DFT results

According to r2SCAN, an O atom (neighbours Ga at 1.79 Å (which has 4 O), Ga at 1.82 Å (3 O), Zn at 1.96 Å (4 O); 2.84 Å from the defect) at an O vacancy (charge +1; the missing O was bonded to 1 Ga and 2 Zn; nearest metals Ga at 1.9 Å, Zn at 2.3 Å, Zn at 2.3 Å, Zn at 3.1 Å and In at 3.7 Å) in a-InGaZnO4 (low density, 5.24 g/cc) (remark: not checked against measurements; a learned potential made the glass; this form is never the stable one in HSE06) has a ¹⁷O isotropic hfcc of -67.0 MHz, a ¹⁷O hyperfine tensor eigenvalue closest to zero of -56.6 MHz, an oxygen-17 principal hyperfine parameter A of intermediate magnitude of -57.0 MHz and a ¹⁷O HFC tensor principal value of greatest magnitude of -87.4 MHz.
According to ωB97M-V//r2SCAN+rVV10, bis(ethylcyclopentadienyl)ruthenium adsorbed on a full inhibitor layer of benzotriazole (bound by benzotriazole + OH* → C6H4N3* + H2O; 2.1 per nm²) on a-SiO2 with an OH site density of 4.1 sites/nm² (slab cell with a surface area of 1.45 nm²) (remark: not checked against measurements; one patch of a glass that a learned potential made; the slab has a lower form) has a non-dissociative adsorption energy (negative if bound) of -1.20 eV.